Simulation summary

TaNi2Ge3 (P4/mmm)
functional: BEEF-vdW
volume: 14.8 Å³/atom